Si(100)-(2×1), with one H on each dimer atom, band of the antisymmetric C-H stretch of CH3 bonded to N (the lower in wavenumber of 2 such; 2 modes per cell) at the reacting site after the step Si-H* + Mo(NtBu)2(NMe2)2 → Si-Mo(NtBu)2(NMe2)* + HNMe2, 1.2 nm² cell | rev-vdW-DF2 (remark: not checked against measurements; the product may have lower forms) | out-of-plane IR intensity per cell 11 km/mol
α-cristobalite SiO2(101) with 4.9 single silanols per nm², band of the bend of OH bonded to Si (mixed with the Si-O stretch of OH bonded to Si; 3 modes per cell) at the reacting site after the step O-HfCl3* + O → O-HfOCl2* + Cl (earlier: HfCl4 binds at O-H and loses Cl as HCl), 1.6 nm² cell | r2SCAN+rVV10 (remark: not checked against measurements; the product may have lower forms) | out-of-plane IR intensity per cell 220 km/mol
hydroxylated α-Al2O3(0001), with 15.3 bridging OH per nm², band of the C-C stretch of CH bonded to two C and Ru (one mode per cell) at the reacting site after the step O-H* + RuCp2 → O-Ru(C5H5)* + CpH, 1.4 nm² cell | DFT-PBEsol (remark: not checked against measurements; the product may have lower forms) | out-of-plane IR intensity per cell 9.9 km/mol
β-Si3N4(0001) surface terminated with 6.0 NH2 and 6.0 NH per nm², band of the bend of NH bonded to two Si (the higher in wavenumber of 2 such; 3 modes per cell) at the reacting site before the step N-H* + HfBr4 → N-HfBr3* + HBr, computational cell 1.5 nm² in area | rev-vdW-DF2 (remark: not checked against measurements) | out-of-plane IR intensity per cell 34 km/mol
a-InGaZnO4 terminated by OH at an areal density of 6.9 nm⁻², band of the bend of OH bonded to two Zn (the higher in wavenumber of 2 such; one mode per cell) at the reacting site after the step O-H* + HfCl4 → O-HfCl3* + HCl, computational cell 1.2 nm² in area | DFT-PBEsol (remark: not checked against measurements; one small patch, and a learned potential made the glass; the product may have lower forms) | out-of-plane IR intensity per cell 2.4 km/mol
bare Ru(0001) surface, band of the antisymmetric Ru-C stretch of CH2 bonded to three Ru (the lower in wavenumber of 2 such; one mode per cell) at the reacting site after the step Me* → CH2* + H* (earlier: Me is adsorbed alone), computational cell 1.0 nm² in area | r2SCAN+rVV10 (remark: not checked against measurements; the product may have lower forms) | out-of-plane IR intensity per cell 0.2 km/mol